DFT results

crystal	symmetry	theory	result
SnNb(PO$_4$)$_2$	#12	r2SCAN	electron density-of-states effective mass 4.4 mₑ; 300 K effective density of conduction-band states N$_C$ 2.3e+20 per cm³; energy offset of the next same-spin conduction band 0.15 eV; m$_h$* 14 mₑ; hole density-of-states effective mass 13 mₑ; valence-band effective DOS at 300 K 1.1e+21 per cm³
CsIn(CO3)2	R-3	r2SCAN	electron density-of-states effective mass 1.2 mₑ; 300 K effective density of conduction-band states N$_C$ 3.4e+19 per cm³; energy of the next conduction band above the lowest one 1.02 eV; m$_h$* 6.7 mₑ; hole density-of-states effective mass 15 mₑ; valence-band effective DOS at 300 K 1.5e+21 per cm³
ordered CsSn$_{0.25}$Ge$_{0.75}$Br$_3$	#229	r²SCAN+rVV10	electron density-of-states effective mass 0.78 mₑ; 300 K effective density of conduction-band states N$_C$ 1.7e+19 per cm³; energy of the next conduction band above the lowest one 0.00 eV; m$_h$* 0.056 mₑ; hole density-of-states effective mass 0.049 mₑ; valence-band effective DOS at 300 K 2.7e+17 per cm³
Ba$_2$Ca$_2$Sb$_2$O	#139	r²SCAN+rVV10	electron density-of-states effective mass 0.27 mₑ; 300 K effective density of conduction-band states N$_C$ 3.6e+18 per cm³; energy of the next conduction band above the lowest one 0.91 eV; m$_h$* 0.27 mₑ; hole density-of-states effective mass 0.77 mₑ; valence-band effective DOS at 300 K 1.7e+19 per cm³
ordered Sr$_{0.75}$Ca$_{0.25}$F$_2$	#139	r2SCAN	electron density-of-states effective mass 0.55 mₑ; 300 K effective density of conduction-band states N$_C$ 1e+19 per cm³; energy of the next conduction band above the lowest one 1.06 eV; m$_h$* 3.4 mₑ; hole density-of-states effective mass 7.9 mₑ; valence-band effective DOS at 300 K 5.6e+20 per cm³
Sc$_2$(TeO$_3$)$_3$	#14	r2SCAN	electron density-of-states effective mass 4.7 mₑ; 300 K effective density of conduction-band states N$_C$ 2.6e+20 per cm³; energy of the next conduction band above the lowest one 0.00 eV; m$_h$* 6.9 mₑ; hole density-of-states effective mass 9.1 mₑ; valence-band effective DOS at 300 K 6.8e+20 per cm³
SrCdMnF$_6$	#102	r²SCAN+U	electron density-of-states effective mass 0.34 mₑ; 300 K effective density of conduction-band states N$_C$ 5e+18 per cm³; energy offset of the next same-spin conduction band 1.21 eV; energy distance to the bottom of the conduction band of opposite spin 0.27 eV; m$_h$* 7.4 mₑ; hole density-of-states effective mass 13 mₑ
Lu$_2$SeS$_2$	#71	r²SCAN+rVV10	electron density-of-states effective mass 0.49 mₑ; 300 K effective density of conduction-band states N$_C$ 8.7e+18 per cm³; energy of the next conduction band above the lowest one 1.34 eV; m$_h$* 0.60 mₑ; hole density-of-states effective mass 1.0 mₑ; valence-band effective DOS at 300 K 2.5e+19 per cm³
C16H21AlClN	P-1	r²SCAN+rVV10	electron density-of-states effective mass 4.6 mₑ; 300 K effective density of conduction-band states N$_C$ 2.5e+20 per cm³; energy of the next conduction band above the lowest one 0.01 eV; m$_h$* 6.2 mₑ; hole density-of-states effective mass 4.6 mₑ; valence-band effective DOS at 300 K 2.5e+20 per cm³
Li$_2$GaBO$_4$	#82	r2SCAN	electron density-of-states effective mass 0.55 mₑ; 300 K effective density of conduction-band states N$_C$ 1e+19 per cm³; energy of the next conduction band above the lowest one 1.89 eV; m$_h$* 3.3 mₑ; hole density-of-states effective mass 8.4 mₑ; valence-band effective DOS at 300 K 6.1e+20 per cm³
TiSn(PO$_4$)$_2$	#11	r2SCAN	electron density-of-states effective mass 7.9 mₑ; 300 K effective density of conduction-band states N$_C$ 5.6e+20 per cm³; energy of the next conduction band above the lowest one 0.00 eV; m$_h$* 4.3 mₑ; hole density-of-states effective mass 6.6 mₑ; valence-band effective DOS at 300 K 4.2e+20 per cm³
BaAg$_2$SiTeS$_3$	#8	r²SCAN+rVV10	electron density-of-states effective mass 0.24 mₑ; 300 K effective density of conduction-band states N$_C$ 2.9e+18 per cm³; energy of the next conduction band above the lowest one 1.48 eV; m$_h$* 0.51 mₑ; hole density-of-states effective mass 0.51 mₑ; valence-band effective DOS at 300 K 9.2e+18 per cm³
Na$_4$TlY$_3$O$_8$	#166	r2SCAN	electron density-of-states effective mass 0.40 mₑ; 300 K effective density of conduction-band states N$_C$ 6.3e+18 per cm³; energy of the next conduction band above the lowest one 3.05 eV; m$_h$* 2.4 mₑ; hole density-of-states effective mass 5.9 mₑ; valence-band effective DOS at 300 K 3.6e+20 per cm³
Cs5LiFe2F12	R-3m	r²SCAN+U	electron density-of-states effective mass 42 mₑ; 300 K effective density of conduction-band states N$_C$ 6.9e+21 per cm³; energy offset of the next same-spin conduction band 0.00 eV; hole density-of-states effective mass 43 mₑ; valence-band effective DOS at 300 K 7.1e+21 per cm³; VB1–VB2 splitting in the spin channel of the VBM 0.00 eV
CaCuMg14O16	Pmmm	r2SCAN	electron density-of-states effective mass 8.7 mₑ; 300 K effective density of conduction-band states N$_C$ 6.5e+20 per cm³; energy offset of the next same-spin conduction band 3.07 eV; m$_h$* 3.6 mₑ; hole density-of-states effective mass 3.9 mₑ; valence-band effective DOS at 300 K 1.9e+20 per cm³
LiMgAlF6	P321	r2SCAN	electron density-of-states effective mass 0.58 mₑ; 300 K effective density of conduction-band states N$_C$ 1.1e+19 per cm³; energy of the next conduction band above the lowest one 2.69 eV; m$_h$* 20 mₑ; hole density-of-states effective mass 29 mₑ; valence-band effective DOS at 300 K 3.8e+21 per cm³